DFT results

We ran GAM on a neutral Mn-site vacancy (V_Mn) in HMnNiO3 (Cmc21) (24-atom simulation cell) and found that its theoretical gap between filled and empty levels is 0.111 eV.
When a Zr dopant on an In site (Zr_In) (site 2 of 2) in InTeH (P1) (1 out of 8) is calculated with HSE06+D3(BJ), the theoretical gap between filled and empty levels is 0.690 eV, the net spin moment of the cell is 1 μB and the largest spin moment on one atom is 0.455 μB.
We ran HSEsol+SOC on a N dopant on an As site (N_As) (site 2 of 2) in In4PAs2Sb (I-4) (1 out of 8) and found that its theoretical gap between filled and empty levels is 0.133 eV.
When a P dopant on an O site (P_O) (next to 2 Al and 2 Mg) in calcium titanate-type magnesium aluminate (1 out of 40) is calculated with r²SCAN+D3(BJ), the theoretical gap between filled and empty levels is 1.701 eV.
We ran r2SCAN on a neutral In-site vacancy (V_In) (site 4 of 6) in In6GaPAs6 (P1) (42-atom simulation cell) (remark: doubtful: the moment doesn't fit the electron count, so bands are partly filled on this k-mesh) and found that its theoretical gap between filled and empty levels is 0.000 eV.
We ran vdW-DF3-opt2 on a Nb dopant on a Mo site (Nb_Mo) (next to 6 S) in WMo3S6Te2 (P-6m2) (1 out of 9) and found that its theoretical gap between filled and empty levels is 0.000 eV.
We ran r2SCAN on the indium gallium antimonide In4Ga3Sb7 (I-4m2) and found that its theoretical gap between filled and empty levels is 0.058 eV.
We ran PBEsol on a Si dopant on an In site (Si_In) (site 2 of 3) in silver copper indium telluride Ag3CuIn4Te8 (P-4) (1 out of 8) and found that its theoretical gap between filled and empty levels is 0.000 eV.